Task: estimate the MACE-MPA-0 (machine-learned potential) result for orthorhombic ZnSiN2 [Pna21] (+1.8% shear strain between [100] and [010]).
Answer: E$_{strained}$ − E$_{unstrained}$ 1.314 meV per atom and shear stress σ$_{s}$ 2.201 GPa

Task: estimate the SevenNet-l3i5+D3(BJ) (machine-learned potential) result for InGaS3 [Cmc21] (-2.4% biaxial strain in the (010) plane).
Answer: E$_{strained}$ − E$_{unstrained}$ 9.773 meV per atom and ⟨σ$_{∥}$⟩ (tension positive) -3.008 GPa

Task: estimate the PET-MAD-S 1.6 (machine-learned potential) result for indium sulfide (In$_{3}$S$_{4}$) [Fd$\bar{3}$m, #227] (+1% uniaxial strain along [001]).
Answer: E$_{strained}$ − E$_{unstrained}$ 0.248 meV per atom and uniaxial stress (tension positive) 0.334 GPa

Task: estimate the EAM (force field) result for intermetallic CoNi$_{4}$ [I4/m, #87] (+3% shear strain between [110] and [001]).
Answer: E$_{strained}$ − E$_{unstrained}$ 3.702 meV per atom and shear stress σ$_{s}$ 3.588 GPa

Q: What does DFT (PBEsol) give for cadmium mercury zinc selenide (Cd$_{2}$Hg$_{2}$ZnSe$_{5}$) [I$\bar{4}$m2, #119] (+1% uniaxial strain along [001])?
A: The E$_{strained}$ − E$_{unstrained}$ is 0.189 meV per atom and the uniaxial stress (tension positive) is 0.273 GPa.

Task: estimate the MACE-MPA-0 (machine-learned potential) result for epsilon1-tricopper germanide (+2.4% uniaxial strain along [010], other dimensions held).
Answer: E$_{strained}$ − E$_{unstrained}$ 3.765 meV per atom and uniaxial stress (tension positive) 3.703 GPa

Task: estimate the r2SCAN meta-GGA result for monoclinic aluminum orthoniobate [C2/m, #12] (+1.5% uniaxial strain along [010]).
Answer: E$_{strained}$ − E$_{unstrained}$ 2.283 meV per atom and uniaxial stress (tension positive) 4.137 GPa

Task: estimate the r2SCAN meta-GGA result for Hg$_{2}$Ge$_{2}$PAs$_{3}$ [C2, #5] (+1% biaxial strain in the (001) plane, other dimensions held).
Answer: E$_{strained}$ − E$_{unstrained}$ 2.114 meV per atom and ⟨σ$_{∥}$⟩ (tension positive) 1.458 GPa

Q: What does rev-vdW-DF2 give for SnSSe [P63mc] (+3% biaxial strain in the (0001) plane, other dimensions held)?
A: The E$_{strained}$ − E$_{unstrained}$ is 17.28 meV per atom and the ⟨σ$_{∥}$⟩ (tension positive) is 3.542 GPa.

Task: estimate the r2SCAN meta-GGA result for CaNb2S6 [C2/m] (-1% uniaxial strain along [100]).
Answer: E$_{strained}$ − E$_{unstrained}$ 0.401 meV per atom and uniaxial stress (tension positive) -0.453 GPa

Task: estimate the DFT-LDA result for Ga$_{7}$AlAs$_{2}$Sb$_{6}$ [Pm, #6] (+0.8% biaxial strain in the (001) plane).
Answer: E$_{strained}$ − E$_{unstrained}$ 0.914 meV per atom and ⟨σ$_{∥}$⟩ (tension positive) 0.669 GPa

Task: estimate the DFT (PBEsol) result for TiAu4 [Pnma] (+1.5% biaxial strain in the (001) plane) (remark: doubtful).
Answer: E$_{strained}$ − E$_{unstrained}$ 6.300 meV per atom

Task: estimate the rigid-ion Morse (force field) result for paraelectric barium aluminum oxide (+2.4% uniaxial strain along [0001]).
Answer: E$_{strained}$ − E$_{unstrained}$ 4.420 meV per atom and uniaxial stress (tension positive) 4.010 GPa

Task: estimate the PET-MAD-S 1.6 (machine-learned potential) result for In4GaP4Bi [R3m] (-1% biaxial strain in the (0001) plane).
Answer: E$_{strained}$ − E$_{unstrained}$ 1.931 meV per atom and ⟨σ$_{∥}$⟩ (tension positive) -1.145 GPa

Q: What does r2SCAN+D3(BJ) give for C$_{14}$H$_{4}$S$_{12}$ [P2$_{1}$, #4] (-0.8% uniaxial strain along [100]) (remark: doubtful: the cell isn't fully relaxed)?
A: The E$_{strained}$ − E$_{unstrained}$ is 0.256 meV per atom and the uniaxial stress (tension positive) is -0.131 GPa.

Task: estimate the DFT (PBEsol) result for Hg$_{3}$Zn$_{5}$S$_{6}$Te$_{2}$ [P3m1, #156] (+1% uniaxial strain along [0001]).
Answer: E$_{strained}$ − E$_{unstrained}$ 0.659 meV per atom and uniaxial stress (tension positive) 0.902 GPa

Q: What does PET-MAD-S 1.6 (machine-learned potential) give for yttrium hexaboride (YB$_{6}$) [Pm$\bar{3}$m, #221] (+3% uniaxial strain along [111], other dimensions held)?
A: The E$_{strained}$ − E$_{unstrained}$ is 5.805 meV per atom and the uniaxial stress (tension positive) is 6.231 GPa.

Task: estimate the Stillinger-Weber (force field) result for Cd$_{6}$S$_{2}$SeTe$_{3}$ [P3m1, #156] (+2% uniaxial strain along [0001]).
Answer: E$_{strained}$ − E$_{unstrained}$ 2.786 meV per atom and uniaxial stress (tension positive) 1.474 GPa

Q: What does PET-MAD-S 1.6 (machine-learned potential) give for pyrochlore bismuth iridate (+1.6% uniaxial strain along [111], other dimensions held)?
A: The E$_{strained}$ − E$_{unstrained}$ is 3.209 meV per atom and the uniaxial stress (tension positive) is 4.915 GPa.

Task: estimate the r2SCAN meta-GGA result for hexalithium uranate (Li$_{6}$UO$_{6}$) [R$\bar{3}$m, #166] (+3% biaxial strain in the (0001) plane, other dimensions held).
Answer: E$_{strained}$ − E$_{unstrained}$ 12.82 meV per atom and ⟨σ$_{∥}$⟩ (tension positive) 5.642 GPa

Q: What does SevenNet-l3i5+D3(BJ) (machine-learned potential) give for InGa$_{6}$As$_{3}$Sb$_{4}$ [R3m, #160] (-3% biaxial strain in the (0001) plane, other dimensions held)?
A: The E$_{strained}$ − E$_{unstrained}$ is 20.65 meV per atom and the ⟨σ$_{∥}$⟩ (tension positive) is -4.514 GPa.

Task: estimate the PET-OMat-S (machine-learned potential) result for intermetallic Ni$_{3}$Co [P6$_{3}$/mmc, #194] (+2.4% biaxial strain in the (0001) plane, other dimensions held).
Answer: E$_{strained}$ − E$_{unstrained}$ 17.09 meV per atom and ⟨σ$_{∥}$⟩ (tension positive) 9.907 GPa

Q: What does DFT (PBEsol) give for KRb3Li4Te4 [I4mm] (-1.5% biaxial strain in the (001) plane, other dimensions held)?
A: The E$_{strained}$ − E$_{unstrained}$ is 2.116 meV per atom and the ⟨σ$_{∥}$⟩ (tension positive) is -0.766 GPa.

Q: What does CHGNet 0.3.0 (machine-learned potential) give for titanium chromium nitride (Ti$_{4}$CrN$_{4}$) [I4/m, #87] (+3.6% biaxial strain in the (001) plane)?
A: The E$_{strained}$ − E$_{unstrained}$ is 20.34 meV per atom and the ⟨σ$_{∥}$⟩ (tension positive) is 7.929 GPa.